According to rev-vdW-DF2, a freestanding sheet of ordered Hf0.5Zr0.5S2 (C2/c, #15) (2 layers) has an electron affinity χ of 5.4 eV.
According to HSE12s, a (0001)-cut slab of Mo2Ti3 (about 9 Å thick ({111} on the underlying cubic axes), with Nb for the outermost Ti) has a WF of 3.7 eV.
According to MS-B86bl, Co10WMoTa4 (Fmmm, #69) has a density of states N(E) averaged over approximately E_F ± 0.4 eV of 0.879 states/eV per atom and a ΔH_mix relative to Ta2WCo5 (Pmmm) and Ta2MoCo5 (Pmmm) of -0.389 meV atom⁻¹.
According to r²SCAN+rVV10, lead on the antimony site in ScNa2SbTe4 (P2/m, #10) (1 in 4) has a substitution energy of -0.2 eV.